Q: What does PBEsol ΔSCF on r²SCAN geometries give for an O atom (bonded to 1 Ti at 1.87 Å and 2 Zr at 2.12 to 2.22 Å; 2.8 Å from the defect's centre; 1.9 Å into the amorphous ZrO2 from the electrode's outer plane) at F on O's site (1.9 Å into the amorphous ZrO2 from the electrode's outer plane) in a stack of TiN(001)/a-ZrO2/TiN(001) (+5.2 O/nm²) (remark: atoms' shifts narrowly missed their lab check; one small model of the interface; the oxide's binding energies are probably too high)?
A: The core-level O 1s binding energy (from the Fermi level, calibrated to one measured line) is 530.13 eV.

Q: What does PBEsol ΔSCF on r²SCAN+rVV10 geometries give for an O atom (in C3H9O5Si; bonded to O and Si) of the adsorbed product of the step O-SiMe(OMe)2* + O3 → O-Si(OMe)2(OOOMe)* (earlier: SiMe(OMe)3 binds at O-H and loses OMe as MeOH) on α-cristobalite SiO2(101) surface with 4.9 single silanol groups per nm² (at a coverage of 0.61/nm²) (remark: its lab check passed, but had no case like this; the product may have lower forms; less sure, as electrons probably drifted into a level that the hole pulls down)?
A: The core-level O 1s binding energy (from the vacuum level of the adsorbate-free surface, calibrated to one measured line) is 538.36 eV and the core-level O 1s binding-energy shift (relative to the substrate's own line) is 0.42 eV.

Task: estimate the PBEsol ΔSCF on r²SCAN+rVV10 geometries result for a surface O atom (bonded to Hf, and to C of the adsorbate; 0.5 Å above the adsorbate-free surface's top heavy atom) beside reacted CF2 (split into CF (on Hf and O) and F (on Hf)) on bare monoclinic HfO2(-111) (coverage 0.76 per nm²) (remark: its lab check passed, but had no case like this; other products may be lower).
Answer: core-level O 1s binding energy (from the vacuum level of the adsorbate-free surface, calibrated to one measured line) 538.01 eV and core-level O 1s binding-energy shift (relative to the substrate's own line) 2.35 eV

Task: estimate the PBEsol ΔSCF on r²SCAN+rVV10 geometries result for a surface O atom (bonded to 3 Ga; level with the adsorbate-free surface's top heavy atom) beside reacted Si2Cl6 (split into Cl4Si2 (on O) and 2 × Cl (on Ga)) on beta-Ga2O3 (010) (clean surface) (at a coverage of 0.73/nm²) (remark: its lab check passed, but had no case like this; the surface is metastable, as it has a lower form; other products may be lower).
Answer: core-level O 1s binding energy (from the vacuum level of the adsorbate-free surface, calibrated to one measured line) 536.54 eV and core-level O 1s binding-energy shift (relative to the substrate's own line) 0.11 eV

Q: What does r²SCAN ΔSCF on r²SCAN+rVV10 geometries give for an O atom (in CHO2; bonded to C, and to In of the surface; one of 2 alike) of reacted HCOOH (split into CHO2 (on In) and H (on O)) on bixbyite In2O3(111) fluorinated to 3.4 bridge-bonded F atoms nm⁻² (at a coverage of 0.56/nm²) (remark: its lab check passed, but had no case like this; other products may be lower)?
A: The core-level O 1s binding energy (from the vacuum level of the adsorbate-free surface, calibrated to one measured line) is 537.64 eV, the core-level O 1s binding-energy shift (relative to the substrate's own line) is 2.25 eV, the initial-state part of the O 1s shift (relative to the substrate's own line) is 0.77 eV and the final-state (screening) part of the O 1s shift (relative to the substrate's own line) is 1.48 eV.

Task: estimate the r²SCAN ΔSCF on r²SCAN+rVV10 geometries result for an O atom (in C7H12NOZr; bonded to H and Zr; accepting an H bond from O) of the adsorbed product of the step O-Zr(C5H5)(NMe2)2* + H2O → O-Zr(C5H5)(NMe2)(OH)* + HNMe2 (earlier: ZrCp(NMe2)3 binds at O-H and loses NMe2 as HNMe2) on amorphous Ta2O5 with 4.7 OH per nm² (coverage 0.79 per nm²) (remark: its lab check passed, but had no case like this; one small patch, and a learned potential made the glass; the surface is metastable, as it has a lower form; the product may have lower forms).
Answer: core-level O 1s binding energy (from the vacuum level of the adsorbate-free surface, calibrated to one measured line) 536.50 eV, core-level O 1s binding-energy shift (relative to the substrate's own line) 1.27 eV, initial-state part of the O 1s shift (relative to the substrate's own line) -0.07 eV and final-state (screening) part of the O 1s shift (relative to the substrate's own line) 1.34 eV

Q: What does RPBE ΔSCF on r²SCAN+rVV10 geometries give for an O atom (bonded to H and Si, and to Si of the surface) of intact adsorbed SiMe3(OH) on bare Pnma-NiSi(010) (shortest cell edge along b) (at a coverage of 0.89/nm²) (remark: its lab check passed, but had no case like this; the thin slab distorts; the surface is metastable, as it has a lower form)?
A: The core-level O 1s binding energy (from the Fermi level, calibrated to one measured line) is 533.37 eV.

Q: What does HSE06 ΔSCF on r²SCAN+rVV10 geometries give for a surface O atom (bonded to H and 2 Zn; accepting an H bond from O; 0.1 Å above the adsorbate-free surface's top heavy atom) beside the adsorbed product of the step O-H* + Ta(NMe2)5 → O-Ta(NMe2)4* + HNMe2 on hydroxylated wurtzite ZnO(0001) with a bridging OH density of 5.6 × 10¹⁴ cm⁻² (at a coverage of 0.92/nm²) (remark: its lab check passed, but had no case like this; the slab has an unscreened polarization field; the slab's own field lowers the top's lines by roughly 0.2 eV against the substrate's; the product may have lower forms)?
A: The core-level O 1s binding energy (from the vacuum level of the adsorbate-free surface, calibrated to one measured line) is 534.31 eV and the core-level O 1s binding-energy shift (relative to the substrate's own line) is 1.20 eV.

Task: estimate the HSE06 ΔSCF on r²SCAN+rVV10 geometries result for a surface O atom (bonded to 3 Al, and to Si of the adsorbate; level with the adsorbate-free surface's top heavy atom) beside intact adsorbed SiH2 on bare α-Al2O3(0001) (coverage 0.73 per nm²) (remark: its lab check passed, but had no case like this; at best metastable, as a reacted form is lower).
Answer: core-level O 1s binding energy (from the vacuum level of the adsorbate-free surface, calibrated to one measured line) 536.31 eV and core-level O 1s binding-energy shift (relative to the substrate's own line) 1.07 eV

Task: estimate the HSE06 ΔSCF on r²SCAN+rVV10 geometries result for a surface O atom (bonded to Si and Ge; 1.3 Å below the adsorbate-free surface's top heavy atom) beside reacted F2 (split into 2 × F (on Si)) on (100) surface of Si0.5Ge0.5 with each dimer capped by OH at silicon and H at germanium, the groups alternating sides along the row (at a coverage of 0.82/nm²) (remark: one random arrangement of the alloy; other products may be lower).
Answer: core-level O 1s binding energy (from the vacuum level of the adsorbate-free surface, calibrated to one measured line) 535.18 eV

Q: What does HSE06 ΔSCF on r²SCAN+rVV10 geometries give for a surface O atom (bonded to H and 2 La; accepting an H bond from O, donating an H bond to Cl; level with the adsorbate-free surface's top heavy atom) beside reacted SiHCl3 (split into Cl2HSi (on O) and Cl (on La)) on hydroxylated h-La2O3(0001) with 10.0 OH nm⁻² (at a coverage of 0.83/nm²) (remark: its lab check passed, but had no case like this; one of several forms of this termination; the surface is metastable, as it has a lower form; other products may be lower; a little less sure, as it converged slowly)?
A: The core-level O 1s binding energy (from the vacuum level of the adsorbate-free surface, calibrated to one measured line) is 534.50 eV.

Q: What does r²SCAN ΔSCF on r²SCAN+rVV10 geometries give for a surface O atom (bonded to Ti, and to Si of the adsorbate; accepting an H bond from O; 0.1 Å above the adsorbate-free surface's top heavy atom) beside the adsorbed product of the step O-H* + SiH2Cl2 → O-SiH2Cl* + HCl on TiO2(001) (anatase, hydroxylated, terminal OH at 4.7 nm⁻²) (at a coverage of 0.78/nm²) (remark: its lab check passed, but had no case like this; the real surface's full reconstruction is left out; the product may have lower forms)?
A: The core-level O 1s binding energy (from the vacuum level of the adsorbate-free surface, calibrated to one measured line) is 536.67 eV, the core-level O 1s binding-energy shift (relative to the substrate's own line) is 1.02 eV, the initial-state part of the O 1s shift (relative to the substrate's own line) is 0.02 eV and the final-state (screening) part of the O 1s shift (relative to the substrate's own line) is 1.00 eV.

Task: estimate the r²SCAN ΔSCF on r²SCAN+rVV10 geometries result for a surface O atom (bonded to Zr, and to Ga of the adsorbate; accepting an H bond from O; 0.3 Å above the adsorbate-free surface's top heavy atom) beside the adsorbed product of the step O-H* + GaMe3 → O-GaMe2* + CH4 on hydroxylated (-111) face of monoclinic-phase ZrO2 bearing 4.5 bridging OH groups per square nanometer (at a coverage of 0.75/nm²) (remark: its lab check passed, but had no case like this; the product may have lower forms).
Answer: core-level O 1s binding energy (from the vacuum level of the adsorbate-free surface, calibrated to one measured line) 533.80 eV, core-level O 1s binding-energy shift (relative to the substrate's own line) -0.86 eV, initial-state part of the O 1s shift (relative to the substrate's own line) -0.99 eV and final-state (screening) part of the O 1s shift (relative to the substrate's own line) 0.13 eV

Task: estimate the PBEsol ΔSCF on r²SCAN+rVV10 geometries result for an O atom (bonded to H and C; donating an H bond to O) of intact adsorbed 2,2,6,6-tetramethyl-3,5-heptanedione (enol) on clean Cu(111) surface (at a coverage of 0.67/nm²) (remark: its lab check passed, but had no case like this).
Answer: core-level O 1s binding energy (from the Fermi level, calibrated to one measured line) 532.82 eV

Task: estimate the PBEsol ΔSCF on r²SCAN+rVV10 geometries result for an O atom (in C5H3F6O2; bonded to H and C; donating an H bond to O) of reacted hexafluoroacetylacetone (enol) (turned into C5H3F6O2 (with H from the slab, on Si)) on H–Si(110) (one Si–H bond per top-layer atom) (at a coverage of 0.80/nm²) (remark: its lab check passed, but had no case like this; other products may be lower).
Answer: core-level O 1s binding energy (from the vacuum level of the adsorbate-free surface, calibrated to one measured line) 538.36 eV

Q: What does HSE06 ΔSCF on r²SCAN+rVV10 geometries give for a surface O atom (bonded to H and Si, and to Ga of the adsorbate; donating an H bond to N; 0.9 Å below the adsorbate-free surface's top heavy atom) beside intact adsorbed GaMe3 on amorphous Si2N2O with 1.7 NH2, 3.4 OH and 3.4 NH per nm² (coverage 0.85 per nm²) (remark: its lab check passed, but had no case like this; one small patch, and a learned potential made the glass; the surface is metastable, as it has a lower form)?
A: The core-level O 1s binding energy (from the vacuum level of the adsorbate-free surface, calibrated to one measured line) is 537.36 eV and the core-level O 1s binding-energy shift (relative to the substrate's own line) is 1.04 eV.

Task: estimate the PBEsol ΔSCF on r²SCAN+rVV10 geometries result for an O atom (in ClMoO2; bonded to Mo, and to 2 Mo of the surface) of the adsorbed product of the step MoO2Cl2 → MoO2Cl* + Cl* on Mo(110)-(2×1)-O (θ = 1/2, 3-fold hollow sites) (at a coverage of 0.89/nm²) (remark: its lab check passed, but had no case like this; the product may have lower forms).
Answer: core-level O 1s binding energy (from the Fermi level, calibrated to one measured line) 530.70 eV

Task: estimate the r²SCAN ΔSCF on r²SCAN+rVV10 geometries result for an O atom (bonded to H and C, and to Ga of the surface; donating an H bond to N) of intact adsorbed iPrOH on bare GaN (10-10) substrate (at a coverage of 1.01/nm²) (remark: its lab check passed, but had no case like this; at best metastable, as a reacted form is lower).
Answer: core-level O 1s binding energy (from the vacuum level of the adsorbate-free surface, calibrated to one measured line) 537.49 eV

Q: What does PBEsol ΔSCF on r²SCAN+rVV10 geometries give for an O atom (bonded to 3 W of the surface; one of 2 alike) of reacted RuO4 (split into O2Ru (on W) and 2 × O (on W)) on W(110)-(2×1)-O (θ = 1/2, 3-fold hollow sites) (at a coverage of 0.88/nm²) (remark: its lab check passed, but had no case like this; other products may be lower)?
A: The core-level O 1s binding energy (from the Fermi level, calibrated to one measured line) is 530.48 eV.

Task: estimate the r²SCAN ΔSCF on r²SCAN+rVV10 geometries result for a surface O atom (bonded to Ga, and to W of the adsorbate; 0.6 Å below the adsorbate-free surface's top heavy atom) beside the adsorbed product of the step O-W(NtBu)2(NMe2)* + H2O → O-W(NtBu)2(OH)* + HNMe2 (earlier: W(NtBu)2(NMe2)2 binds at O-H and loses NMe2 as HNMe2) on amorphous InGaZnO4 with 6.9 OH per nm² (coverage 0.86 per nm²) (remark: its lab check passed, but had no case like this; one small patch, and a learned potential made the glass; the surface is metastable, as it has a lower form; the product may have lower forms).
Answer: core-level O 1s binding energy (from the vacuum level of the adsorbate-free surface, calibrated to one measured line) 535.45 eV, core-level O 1s binding-energy shift (relative to the substrate's own line) 0.90 eV, initial-state part of the O 1s shift (relative to the substrate's own line) 0.72 eV and final-state (screening) part of the O 1s shift (relative to the substrate's own line) 0.18 eV

Task: estimate the PBEsol ΔSCF on r²SCAN+rVV10 geometries result for an O atom (in a molecule with no bond to the surface; bonded to C and Al) of intact adsorbed AlMe2(OiPr) on H-covered Ru(0001) (θ = 1 ML, fcc sites) (at a coverage of 0.99/nm²) (remark: its lab check passed, but had no case like this; at best metastable, as a reacted form is lower).
Answer: core-level O 1s binding energy (from the Fermi level, calibrated to one measured line) 530.47 eV

Task: estimate the r²SCAN ΔSCF on r²SCAN+rVV10 geometries result for an O atom (bonded to Mo, and to Y of the surface) of intact adsorbed MoO2Cl2 on Y2O3(111) (bixbyite, clean surface) (at a coverage of 0.52/nm²) (remark: its lab check passed, but had no case like this; partly dissociated, with a bond stretched by over 18%; at best metastable, as a reacted form is lower; less sure, as electrons probably drifted into a level that the hole pulls down).
Answer: core-level O 1s binding energy (from the vacuum level of the adsorbate-free surface, calibrated to one measured line) 535.88 eV, core-level O 1s binding-energy shift (relative to the substrate's own line) 2.08 eV and final-state (screening) part of the O 1s shift (relative to the substrate's own line) -0.21 eV

Q: What does r²SCAN ΔSCF on r²SCAN+rVV10 geometries give for an O atom (bonded to C; O-C 1.17 Å; one of 3 alike) of intact adsorbed Mo(CO)6 on clean Pt(111) surface (at a coverage of 0.94/nm²) (remark: its lab check passed, but had no case like this; at best metastable, as a reacted form is lower)?
A: The core-level O 1s binding energy (from the Fermi level, calibrated to one measured line) is 531.31 eV.

Task: estimate the r²SCAN ΔSCF result for an O atom (bonded to 2 Ta at 1.87 to 1.92 Å with an angle of 157°; 3.4 Å from the defect's centre; 5.2 Å into the amorphous Ta2O5 from the electrode's outer plane) at N on O's site (2.0 Å into the amorphous Ta2O5 from the electrode's outer plane) in a stack of TiN(001)/a-Ta2O5/TiN(001) (+5.2 O/nm²) (remark: atoms' shifts narrowly missed their lab check; one small model of the interface; the oxide's binding energies are probably too high).
Answer: core-level O 1s binding energy (from the Fermi level, calibrated to one measured line) 530.24 eV